[optB88-vdW//rev-vdW-DF2] the reaction Rh(acac)(CO)2(g) + 27/2 O3(g) → Rh(s) + 7 CO2(g) + 27/2 O2(g) + 7/2 H2O(g), acac: acetylacetonate (remark: this method missed its lab check, putting depositions too far uphill): reaction energy (electronic) = -46.86 eV, reaction free energy at 200 °C with each gas at 1 bar = -52.97 eV, reaction free energy at 300 °C with each gas at 1 bar = -54.28 eV, reaction free energy at 400 °C with each gas at 1 bar = -55.56 eV
[r2SCAN+rVV10//rev-vdW-DF2] the reaction Mo((CH3)3CN)2Cl2(g) + 2/3 BH3(g) → Mo(s) + 2 CH3C(CH2)CH3(g) + 2/3 BCl3(g) + 2 H2(g) + N2(g) (remark: this method missed its lab check, putting depositions too far uphill): reaction energy (electronic) = 1.56 eV, reaction free energy at 200 °C with each gas at 1 bar = -1.61 eV, reaction free energy at 300 °C with each gas at 1 bar = -2.17 eV, reaction free energy at 400 °C with each gas at 1 bar = -2.73 eV